First-principles data

Task: estimate the r2SCAN result for NaLiZnSiSe4 [Pc].
Answer: wavenumber of the lowest-lying optical phonon at the Brillouin zone centre (negative if imaginary) 40.95 cm⁻¹, ε∞ (isotropic average) 4.757 and long-wavelength refractive index n∞ averaged over polarisation directions 2.181

Task: estimate the LDA result for HfSn2S6 [P-31m] (remark: doubtful: it includes the strain energy of another functional's geometry).
Answer: formation energy per atom -0.82 eV atom⁻¹

Q: What does r2SCAN give for BiSF [P6_3mc]?
A: The lattice parameter along the a axis is 4.043 angstrom, the c is 9.227 angstrom, the ρ_calc is 6.613 g/cc and the mean nearest-neighbor separation is 2.557 angstrom.

Q: What does PET-OMAD-S (machine-learned potential) give for In2Al [C2/m] (remark: without LO-TO splitting)?
A: The highest Γ-point phonon frequency is 194 cm⁻¹.

Task: estimate the HSE06 result for CuAuSn [F-43m].
Answer: C44 8.00 GPa and Poisson's ratio (Voigt–Reuss–Hill average) 0.483

Q: What does r2SCAN give for ordered Si0.5Ge0.5O2 [Pnc2]?
A: The ρ_calc is 5.441 g/cc, the mean nearest-neighbor separation is 1.779 angstrom, the lattice parameter along the a axis is 4.632 angstrom, the b-axis lattice constant is 4.193 angstrom, the c is 5.176 angstrom and the ⟨d⟩ from the Si site to its 6 NNs is 1.801 angstrom.

Q: What does PBEsol give for Mg2CdZnO4 [P3m1]?
A: The C13 is 91.79 GPa, the C33 is 183.0 GPa, the C44 is 30.33 GPa, the Poisson's ratio (Voigt–Reuss–Hill average) is 0.367, the longitudinal sound speed in the polycrystalline material is 5.915 km/s and the S-wave velocity of the polycrystalline material is 2.709 km/s.

Q: What does r2SCAN give for Hf3NbRu2 [I-4m2]?
A: The incompressibility is 171 GPa.